DFT results

MnCr₃ (P4/mmm); r2SCAN; mean Mn spin magnetic moment including the spin polarization it induces: 3.55 Bohr magnetons
C9H10HoN3O9 (P-1); r2SCAN+rVV10; dNN(O–H): 0.97 Å; dNN(N–H): 1.03 Å; dNN(C–H): 1.08 Å; dNN(C–O): 1.24 Å; nearest-neighbour spacing d(N–N): 1.30 Å; dNN(C–N): 1.35 Å
Pd9PtZn2 (P4/mmm); r2SCAN; bare Drude plasma energy: 4.51 eV; lowest unscreened intraband plasma energy over electric-field directions: 3.50 eV; Q_LSP (−ε′/ε″) at 633 nm: 0.84; solar-weighted absorptance of an optically thick sample: 27 %; T_lum (film thickness 10 nm): 25 %; width of the hyperbolic frequency range: 0.00 eV
C₈H₈Br₂O (P2₁); HSE06; computed band-gap energy: 4.62 eV
Rb3CaF6 (P-1); r2SCAN; average volume per atom: 20.1 Å3/atom
Zn₅TaTi₆ (Immm); r2SCAN; stiffness coefficient c44: 92.1 GPa; stiffness coefficient c55: 11.6 GPa; stiffness coefficient c66: 85.2 GPa
CsCl-type SmCd (Pm-3m); r2SCAN; real part of the dielectric constant at a wavelength of 633 nm: -0.84; absorptive part ε2 of the complex permittivity for 633 nm light: 17
In₉Mg₂Ca₃ (Immm); r2SCAN; width of the hyperbolic frequency range: 0.00 eV; absorptive part ε2 of the interband dielectric function averaged from 800 to 2500 nm: 37